| crystal | symmetry | case | theory | remark | result |
|---|---|---|---|---|---|
| amorphous phase of In-Ga-Zn-O with 1:3:6 cation stoichiometry | - | O atom (bonded to 1 In, 1 Ga and 2 Zn; to 1 Ga and 3 Zn without the defect; 3.67 Å from the defect) at interstitial H (charge +1; as a hydroxyl; nearest metals Zn at 2.4 Å, Zn at 2.4 Å, Zn at 2.5 Å, Ga at 2.6 Å and Zn at 2.6 Å) | r2SCAN meta-GGA | such values missed their lab check; a learned potential made the glass | ¹⁷O quadrupole coupling constant (C_Q) 4.14 MHz; ηQ 0.16 |
| wurtzite aluminium nitride | - | complex of a Be substitutional on Al and an Al-site vacancy, charge -1, spin 3/2, about Cs symmetry, nucleus: Al with 4 N at 1.87 to 1.89 Å, 5.02 Å from the atom with the most spin | DD-PBE0 on HSE06 geometries | a state with opposed spins is lower; the ground state is unsure | local spin population from Voronoi analysis 0.004 electrons |
| ferroelectric Pca2_1 ZrO2(001) film sandwiched between B-terminated TiB2(0001) electrodes under short-circuit conditions | - | 8 cation planes thick, AlB2-type TiB2 strained to fit the film, abrupt single-domain model, polarization counted from cubic fluorite, planes counted from the interface that the polarization points away from | r2SCAN+rVV10 | not checked against measurements | mean net Bader charge on the cations of cation layer 1 2.58 e; mean net Bader charge on the cations of cation layer 2 2.68 e; mean net Bader charge on the cations of cation layer 3 2.68 e; mean net Bader charge on the cations of cation layer 4 2.68 e; mean net Bader charge on the cations of cation layer 5 2.68 e; mean net Bader charge on the cations of cation layer 6 2.68 e |
| C | Fd-3m | N on C's site next to Sn on C's site, charge 0, spin 1/2, about Cs symmetry, nucleus: C with 4 C at 1.53 to 1.55 Å, 2.34 Å from the atom with the most spin, mean of 2 alike | r2SCAN on HSE06 geometries | - | local spin population from Voronoi analysis 0.034 electrons |
| interstitial O atom close to the interface between SiO2 and 4H-SiC(1-100) | - | 0.1 Å into the amorphous SiO2 from interface 2, bonded to 3 Si at charge +2, bonded to 2 Si at charge -2 | HISS | one site in one model; includes a wider rearrangement of the stack; its rebonding leaves an atom further out short of a bond; the defect moves or rebonds away from this site; the same calculation in HSE06 missed its lab check | Hubbard U of the defect level, U_eff, with q = 0 as the middle charge state 2.29 eV |
| amorphous Ga-Zn-O with Ga:Zn = 2:1 | - | O atom (bonded to 2 Ga and 1 Zn; 2.85 Å from the defect) at an O vacancy holding one H (charge -1; as H on metal; the missing O was bonded to 3 Ga; nearest metals Ga at 1.7 Å, Ga at 1.8 Å, Ga at 2.2 Å, Zn at 2.9 Å and Ga at 3.1 Å) | r2SCAN meta-GGA | not checked against measurements; a learned potential made the glass; metals trap two of the electrons; without the cell's charged background, about 0.2 eV higher per unit of positive charge; with the core hole its sign may differ | initial-state ΔBE(O 1s) vs. the O mean in the defect-free film -0.24 eV; initial-state contribution to the O 1s binding energy shift, referenced to the same atom with no defect present 0.01 eV |
| dicobalt hexacarbonyl tert-butylacetylene adsorbed on fluorinated bixbyite In2O3(111), with 3.4 bridging F per nm² | - | coverage 0.56 per nm², intact | r2SCAN+rVV10 | - | shortest O-In bond length between adsorbate and surface 2.52 Å; largest Δr(Co–C) upon adsorption -0.027 Å; largest Δr(C–O) upon adsorption 0.015 Å |
| reaction Rh(CH2CHCH2)(CO)2* + O* → Rh(CO)2* + CH2CHCH2O* on Rh(111) precovered with 7.9 O per nm² | - | 1.01 nm² cell | harmonic transition-state theory on RPBE//rev-vdW-DF2 | the layer rearranges into a higher form than its reference, and a lower one may exist; the barrier may be too high, as the path starts above the reactants' lowest state; the search may have missed a lower arrangement of the layer; the barrier may be too low, as DFT didn't follow the whole path; DFT didn't follow the whole path; may be too fast, as any rise to the separated fragments isn't counted | log10 of the forward reaction rate per site in s⁻¹ at unit coverages and 200 °C -6.6; log10 of the forward reaction rate per site in s⁻¹ at unit coverages and 300 °C -2.9; log10 of the forward reaction rate per site in s⁻¹ at unit coverages and 400 °C -0.3 |
| the third transition state in the aqueous cleavage of the Si-N bond of Si(OH)3-NHSi(NH2)3 (a cluster model of silicon nitride) by F⁻ | - | 3 further explicit waters, etchant at 1 mol/L, associative path; at this point: Si-N breaks | B3LYP-D4/C-PCM | - | internuclear distance of the scissile Si–N bond to the leaving group 2.334 Å; magnitude of the imaginary vibrational frequency 161 cm^-1 |
| slab of Ge(111) whose top-layer atoms are each capped with one H | - | etch step (*Ge)SiH2(OH) + HF(g) → *GeH + SiH2F(OH)(g) (HF breaking the last Si-Ge back bond), 1.25 nm² cell | r2SCAN+rVV10 | its k-points omit Γ, so the gap may be too wide | slab valence band maximum (VBM) including surface states, relative to vacuum, before reaction -4.84 eV; pre-reaction lowest unoccupied energy level of the slab with respect to vacuum -3.36 eV; position of the slab's highest occupied electronic level after the step and loss of any gaseous product (vacuum level set to zero) -4.69 eV |
| 4H-SiC | P63mc | P on Si's site next to a vacancy of Si, on the hexagonal site of Si and the quasi-cubic site of Si, net spin 2 μB at charge +1 and 3 μB at charge 0, in a metastable form at charge +1 | r2SCAN meta-GGA | the same atoms are lower as another defect; may be a broken-symmetry spin state; the spin is unsure; such values missed their lab check | full width at half maximum of the emission band at 0 K for electron capture at charge +1 0.32 eV |
| P out-diffusion at Si-terminated NbSi2(10-12) | - | 1.0 P atoms/nm², from its most stable site up to 2.15 Å deep to that on the surface | RPBE + harmonic transition-state theory on rescaled rev-vdW-DF2 geometries and vibrations | not checked against measurements; a host atom moved far off its site; metastable, as a structure with a displaced host atom lies over 1 eV lower; the saddle leads to a state with a displaced host atom; almost no barrier, so only a formal rate | decimal logarithm of the rate constant k in reciprocal seconds at 200 °C 12.6; decimal logarithm of the rate constant k in reciprocal seconds at 300 °C 12.6; decimal logarithm of the rate constant k in reciprocal seconds at 400 °C 12.6 |
| surface-hydroxylated m-HfO2(001) (7.6 OH_br/nm²) | - | surface Hf atom (bonded to 6 O, and to O of the adsorbate; 1.1 Å below the adsorbate-free surface's top heavy atom) beside intact adsorbed H2O2, coverage 0.95 per nm² | r2SCAN+rVV10 | - | min. Hf-O bond distance 1.98 Å; longest Hf-O bond distance 2.23 Å; d(Hf–O_ads) 2.37 Å |
| bare α-quartz SiO2(0001), closed by siloxane bridges | - | band of the antisymmetric C-H stretch of CH3 bonded to Si (6 modes per cell) at the reacting site after the step SiMe3(NMe2) → SiMe3* + NMe2*, 1.4 nm² cell | r2SCAN+rVV10 | such values missed their lab check in r2SCAN+rVV10; the product may have lower forms | intensity-weighted mean harmonic frequency 3104 cm^-1; anharmonicity-corrected wavenumber (Morse model) 2977 cm^-1; harmonic freq. (deuterated, H → D) 2296 cm^-1 |
| monoclinic zirconium oxide | - | vanadium substitutional on Zr, charge -2, spin 3/2, about C1 symmetry, nucleus: O with 3 Zr at 2.11 to 2.21 Å and 1 V at 2.21 Å, 2.21 Å from the atom with the most spin | r2SCAN on HSE06 geometries | - | ¹⁷O quadrupole coupling constant -0.98 MHz; local spin population from Voronoi analysis 0.031 electrons |
| rocksalt-structured AlN with 8.33% of its cation sites taken by Sr and 8.33% by Hf | - | stress-free, one quasi-random Al40Sr4Hf4N48 cell | HSE06 on r2SCAN+rVV10 geometries | this method missed its lab check | theoretical band gap (counting any defect levels) 3.6 eV |
| RhSi (rhodium monosilicide) | #62 | Hf diffusion via vacancies, on Rh's site, paired with a vacancy of Rh, axes b < a < c | r2SCAN meta-GGA | not checked against measurements; may not be converged with the cell's size | impurity–vacancy binding energy (positive if attractive) 0.38 eV |
| gas-phase protolysis of the titanium complex Ti(CH3CH(CH3)O)4 by HCOOH to give Ti(CH3CH(CH3)O)3(HCOO) + CH3CH(CH3)OH | - | - | ωB97M-V//ωB97X-D3(BJ) | this method missed its lab check on activation energies; the saddle lies below the separated products | enthalpy barrier at 298 K with respect to the free reactants on the singlet potential energy surface -69.2 kJ mol⁻¹ |
| reaction Al(iPr-amd)(CH3)* → Al(CH3)* + iPr-amd* on Al/Cu-terminated θ-CuAl2(101) | - | iPr-amd: N,N'-diisopropylacetamidinate | harmonic transition-state theory on r2SCAN+rVV10//rev-vdW-DF2 | the same calculation in rev-vdW-DF2 missed its lab check on barriers; the surface itself rearranges | log10(kf/s⁻¹) at 200 °C -3.9; log10(kf/s⁻¹) at 300 °C -1.1; log10(kf/s⁻¹) at 400 °C 0.8; log10 of the reverse rate constant in s⁻¹ at 300 °C, per site at unit coverages 1.2 |
| [GeCl(OH)2]- (solvent: water) | - | trigonal pyramidal, singlet | ωB97M-V/SMD//B3LYP-D4 with no outer waters | - | intrinsic atomic orbital (IAO) charge of the Ge atom 0.71 e; partial charge of the coordinated chlorine atom in the intrinsic atomic orbital basis -0.61 e; IAO group charge averaged over the hydroxide ligands -0.55 e; q_IAO(most positive H) 0.384 e |
| sapphire (aluminium oxide) | - | complex of a Ca substitutional on Al and a Zn substitutional on Al, charge -1, spin 1/2, about C1 symmetry, nucleus: Al with 6 O at 1.85 to 1.98 Å, 1.85 Å from the atom with the most spin | HSE06 hybrid DFT | the isotropic part lacks core polarization | aluminum-27 A-tensor principal value closest to zero -12.5 MHz; intermediate-magnitude principal value of the ²⁷Al hyperfine tensor -14.5 MHz; ²⁷Al principal hyperfine constant Aii (largest in magnitude) -15.2 MHz |
| amorphous In-Ga-Zn oxide (In:Ga:Zn = 2:1:2) | - | O atom (bonded to 1 Ga and 3 Zn; 3.04 Å from the defect) at an O vacancy holding two H (charge 0; as two H on metals; the missing O was bonded to 1 In, 1 Ga and 1 Zn; nearest metals Ga at 1.7 Å, Zn at 2.1 Å, In at 2.2 Å, Zn at 3.4 Å and Ga at 3.5 Å) | LAK on r2SCAN geometries | such values missed their lab check; a learned potential made the glass | ¹⁷O quadrupole coupling constant (C_Q) 2.80 MHz |
| formation of MoNBr2* and Br* from MoNBr3* on the Mo/N-terminated β-Mo2N(001) slab | - | - | harmonic transition-state theory on r2SCAN+rVV10//rev-vdW-DF2 | the same calculation in rev-vdW-DF2 missed its lab check on barriers | log10(kf/s⁻¹) at 200 °C 12.2; log10(kf/s⁻¹) at 300 °C 12.2; log10(kf/s⁻¹) at 400 °C 12.3; log10 of the reverse rate constant in s⁻¹ at 300 °C, per site at unit coverages 11.5 |
| Ga3AlP4 | P-43m | interstitial K, an ordered alloy | HSE06 hybrid DFT | the carriers may be the host's own; a lower state may be missing; a further charge may be stable; this method missed its lab check | only stable charge state q 1 e |